DFT results

## Rh(CH2CHCH2)3 on CO/Rh(111) at a precoverage of 7.6 CO/nm², surface cell area 1.57 nm²
rev-vdW-DF2 results
remark: an adsorbed state may be short-lived
net Bader charge on the adsorbate: 0.76 e
work function change on adsorption: -2.05 eV
highest harmonic wavenumber of the adsorbate: 3182 cm-1

## surface reaction SiHCl3* → SiHCl2* + Cl* on CoSi (100), Co/Si-terminated, carrying 1.9 Cp per nm² beforehand, surface cell area 1.56 nm²
harmonic transition-state theory on optB88-vdW//rev-vdW-DF2 results
remark: the same calculation in rev-vdW-DF2 missed its lab check on clean surfaces' barriers; any barrier to entering the layer is left out; DFT didn't follow the whole path
log10 of the reaction probability per collision from the gas (300 °C, if the layer doesn't block it): -0.3

## rhombohedral indium gallium zinc oxide (#160), substitutional Co impurity at the Zn site (Co_Zn), ordered structure, neutral charge state, 3 unpaired electrons
DFT-PBEsol results
remark: sensitive to a small gap between the defect's levels
on-site force constant of Co (softest direction): 9.7 eV/Å²
on-site force constant of Co (intermediate direction): 11.5 eV/Å²
on-site force constant of Co (stiffest direction): 11.5 eV/Å²

## Ga dangling bond with three N back-bonds plus an added H atom near the interface between Al2O3 and Al0.25Ga0.75N(0001), 0.8 Å from the Al2O3/Ga-face Al0.25Ga0.75N(0001) interface (interface 1), on the Al0.25Ga0.75N side
DFT-HSE06 results
remark: one site in one model; a lower structure may be missing; the passivant doesn't stay bonded at the defect; the defect moves or rebonds away from this site; its depth differs with its charge; not checked against measurements
binding energy (positive if bound) relative to a free H atom (charge +1 before and after): 0.98 eV